DFT results

crystal; case; theory; remark; (+1/-1) charge transition level above the VBM of Al0.25Ga0.75N [eV]
N vacancy near the interface of Si3N4 on polar Al0.25Ga0.75N surfaces; N-face (000-1) Al0.25Ga0.75N/a-Si3N4 interface 2, site 1.8 Å into the Si3N4, bonded to 3 Si; r²SCAN; "one site in one model; the glass itself may hold the carrier; the same calculation in HSE06 missed its lab check"; 1.98